Calculated properties

optB88-vdW//rev-vdW-DF2 run on AlCl3 adsorbed on the Al/Co-terminated CoAl(110) surface (remark: the same calculation in rev-vdW-DF2 missed its lab check; some starts fell apart, so it may be short-lived) finished: adsorption energy (negative values indicate binding) = -1.96 eV, E_form (ref. Al(s), HCl(g), H2(g)) = -5.24 eV
r²SCAN+rVV10 run on NF2/α-cristobalite SiO2(101), single-silanol density 4.9 nm⁻², molecular adsorption, coverage 0.61 nm⁻² (remark: at best metastable, as a reacted form is lower in r2SCAN+rVV10) finished: net atoms-in-molecules (Bader) charge on the adsorbate = -0.01 e, vacuum level shift upon adsorption = -0.06 eV, absolute net spin population of the adsorbate from Hirshfeld analysis = 0.99 μB
PBE0-D3(BJ)//ωB97X-D3(BJ) run on Br⁻ production by DEA to gas-phase MoBr3 with MoBr2 as the neutral fragment (remark: not checked against measurements) finished: thermochemical reaction threshold ΔE(0 K) = 0.06 eV
rev-vdW-DF2 run on N(CH3)2* dissociation to CH3NCH2* + H* on the Al3Sc(111) surface exposing both Al and Sc finished: transition-state C–H bond length for the bond being broken = 1.75 Å, imaginary frequency of the transition state (magnitude, rigid slab) = 699 cm-1, net adsorbate charge at the transition state from Bader analysis = -1.38 e, ZPE(TS) − ZPE(reactant state) = -0.18 eV
CCSD(T)//PBE0-D3(BJ) run on gas-phase reaction Al(CH3O)Cl2 → Al(HCHO)Cl2 + H (remark: not checked against measurements) finished: ΔH_r(T = 298 K) = 402.5 kJ mol⁻¹
ωB97M(2) with measured sublimation enthalpies and rev-vdW-DF2's formation energy of the solid run on the reaction 10 Al(CH3)2Cl(g) + TiF4(g) + 7/2 H2(g) → TiAl(s) + 4 Al(CH3)2F(g) + 5 Al(CH3)Cl2(g) + 7 CH4(g) (remark: the same calculation in ωB97M-V missed its lab check) finished: enthalpy change of the reaction at 298 K = -4.66 eV
optB88-vdW//PBE0-D3(BJ) run on the gas-phase reaction Al(CH3CH(CH2)CH3)2Cl → AlH(CH3CH(CH2)CH3)Cl + CH3C(CH2)CH3 (remark: the same calculation in ωB97M-V missed its lab check on main-group barriers; the saddle lies below the separated products) finished: activation enthalpy ΔH‡ at 298 K, one step = 90.9 kJ mol⁻¹
harmonic transition-state theory on r²SCAN+rVV10//rev-vdW-DF2 run on SiICH3* → SiCH3* + I* on the Si-terminated Mo3Si(110) surface (remark: the same calculation in rev-vdW-DF2 missed its lab check on barriers) finished: log10 k_fwd (s⁻¹) at 200 °C = 11.9, log10 k_fwd (s⁻¹) at 300 °C = 12.1, log10 k_fwd (s⁻¹) at 400 °C = 12.2, log₁₀(k_−1/s⁻¹), reverse step, per site with θ = 1 for each reacting adsorbate, T = 300 °C = 9.6
a collision-limit estimate on ωB97M(2)//PBE0-D3(BJ) run on gas-phase reaction MoCl5(NCO) → MoCl5 + NCO (remark: not checked against measurements) finished: log10 of an upper bound on the high-pressure rate constant in s⁻¹ at 200 °C = 0.2, log10 of an upper bound on the high-pressure rate constant in s⁻¹ at 300 °C = 3.5, log10 of an upper bound on the high-pressure rate constant in s⁻¹ at 400 °C = 5.8
ωB97M-V/SMD//B3LYP-D4 run on the first transition state in the aqueous cleavage of the Si-O bond of Si(OH)3-OSi(OH)3 (a cluster model of SiO2) by OH⁻, 4 further explicit waters, etchant at 1 mol/L, associative path; at this point: Si-O forms and 2 H transfers finished: Wiberg bond index (WBI) for the Si-O bond to the departing group = 0.69, IAO net charge q(Si) of the central atom = 1.89 e, intrinsic atomic orbital (IAO) charge of the departing oxygen = -1.02 e, Wiberg index for the partially formed Si-O bond = 0.29
r²SCAN ΔSCF on r²SCAN+rVV10 geometries run on hydroxylated (-111) surface of monoclinic HfO2 with 2.3 terminal and 2.3 bridging OH groups per nm², O atom (in ClOS; bonded to S, and to Hf of the surface) of reacted SOCl2 (split into ClOS (on Hf and O) and Cl (on Hf)), at a coverage of 0.76/nm² (remark: its lab check passed, but had no case like this; other products may be lower) finished: O 1s core ionization energy (relative to the vacuum level of the surface with no adsorbate, calibrated using one experimental peak) = 537.87 eV, O 1s core-level shift with respect to the substrate line = 2.66 eV, initial-state term of ΔE_B(O 1s) relative to the substrate line = 2.08 eV, final-state contribution to the O 1s core-level shift relative to the substrate peak = 0.58 eV
LAK on r²SCAN geometries run on amorphous InGaZnO4 (cooled at 3 K/ps), Zn atom (bonded to 4 O; 3.95 Å from the defect) at an O vacancy (charge 0; the missing O was bonded to 1 In, 1 Ga and 1 Zn; nearest metals Ga at 1.5 Å, Zn at 1.8 Å, In at 1.8 Å, In at 3.4 Å and Zn at 3.4 Å) (remark: such values missed their lab check; a learned potential made the glass) finished: nuclear quadrupole coupling constant C_Q of ⁶⁷Zn = -21.4 MHz
r2SCAN run on amorphous-phase Ga2O3, Ga atom (bonded to 4 O at 1.86 to 1.88 Å), non-defective cell, melt-quench realization 1 (remark: such values missed their lab check; a learned potential made the glass) finished: ⁷¹Ga quadrupolar coupling constant C_Q = 19.0 MHz, electric field gradient asymmetry parameter = 0.16
ωB97M-V//ωB97X-D3(BJ) run on gaseous GeH3(CF3), name: (trifluoromethyl)germane finished: r_rms (ionized orbital, vertical ionization) = 1.7 Å
DD-r²SCAN run on gallium arsenide, P substitutional on Ga, total spin moment of 1 μB in the +1 charge state and 0 μB in the 0 charge state, with a metastable structure in the 0 charge state (remark: the same atoms are lower as another defect; such values missed their lab check) finished: vertical transition energy for radiative electron capture, initial charge state +1 = 0.25 eV, vertical optical transition energy for electron ionization at q = 0 = 0.52 eV, vertical emission energy for radiative capture of a hole by the defect in charge state 0 = 0.83 eV, vertical valence-band-to-defect transition energy, initial charge +1 = 1.10 eV
B2GP-PLYP-D3(BJ)//ωB97X-D3(BJ) run on the gas-phase dissociative ionization e⁻ + TaCl2Br2 → TaCl2Br + Br⁺ + 2 e⁻ (remark: not checked against measurements; a ground state's spin is unsure) finished: thermochemical reaction threshold ΔE(0 K) = 15.60 eV
r²SCAN-D4//PBE0-D3(BJ) run on gas-phase reaction GaEt3(OMe2) → GaEt3 + Me2O (remark: this method missed its lab check) finished: bond-breaking enthalpy at 298 K = 50.4 kJ mol⁻¹
harmonic transition-state theory on optB88-vdW//rev-vdW-DF2 run on CO2* → CO* + O* on Ru(0001) precovered with 5.9 × 10¹⁴ CO cm⁻², cell cross-section 1.02 nm^2 (remark: the same calculation in rev-vdW-DF2 missed its lab check on clean surfaces' barriers; any barrier to entering the layer is left out) finished: log10 of the reactive sticking coefficient at 300 °C, neglecting site blocking by the layer = -1.9
r²SCAN+rVV10 run on bare W(110), reaction SiMe3Cl → C3H8ClSi* + H* (by C-H scission; SiMe3Cl = chlorotrimethylsilane), 1.13 nm² cell (remark: this method missed its lab check on barriers) finished: activation energy E_a referenced to the adsorbed state = 0.57 eV, transition-state energy relative to the separated reactants = -0.23 eV
HSE06 run on gallium nitride, complex formed by a Ge substitutional on Ga and a H interstitial, total spin moment of 1 μB in the +1 charge state and 0 μB in the 0 charge state, with a metastable structure in the +1 charge state (remark: one charge is never the lowest (negative U); the pair isn't bound at some charges) finished: configuration-coordinate difference ΔQ between the q = +1 and q = 0 equilibrium geometries = 2.25 amu^½ Å, largest single-atom relaxation between charge states +1 and 0 = 0.30 Å
PBEsol on HSE06 geometries run on HfO2-on-germanium system with (001) substrate orientation, model's 2 Ge atoms bonded to three Ge and one H in the Ge in a stack (remark: atoms' shifts narrowly missed their lab check; one small model of the interface) finished: mean initial-state ΔBE(Ge 2p) relative to the Ge interior average = -0.26 eV, initial-state Ge 2p XPS shift (minimum, referenced to the average peak position inside the Ge) = -0.42 eV, maximum initial-state contribution to the Ge 2p binding-energy shift relative to the average line in the Ge interior = -0.09 eV
RPBE ΔSCF on r²SCAN+rVV10 geometries run on clean Co(0001), surface Co atom (bonded to 9 Co, and to C of the adsorbate; 0.1 Å above the adsorbate-free surface's top heavy atom; one of 2 alike) beside reacted AlEt3 (split into C4H10Al (on Co) and C2H5 (on Co)), at a coverage of 1.19/nm² (remark: its lab check passed, but had no case like this; its calibration, in a metal, may not carry over; other products may be lower; about the mean of a spin-split line) finished: Co 2p3/2 binding energy (referenced to the Fermi level, calibrated to one measured line) = 778.18 eV
PBEsol run on polar orthorhombic (Pca21) ZrO2 with La on 6.25% of the cation sites and compensating vacancies on 1.56% of the O sites, (111) growth plane, +2% biaxial strain, disorder represented by a single quasi-random Zr30La2O63 supercell (remark: not checked against measurements) finished: ⟨ε^S⟩, static relative permittivity = 32.3, ε_⊥ (static, normal to the film plane, fixed strain) = 31.3, average high-frequency dielectric constant ε_∞ = 5.45, clamped static relative permittivity along a (long axis) = 25.0, strain-clamped static dielectric constant ε_bb = 33.3, clamped static relative permittivity along the polar axis c = 38.4
r2SCAN run on cobalt disilicide (Fm-3m, cubic), suspended (100)-oriented film, 3.1 nm in thickness,, 23 atomic layers, symmetric Si termination finished: electronic density of states at the Fermi energy, N(E_F) = 0.341 states/(eV atom)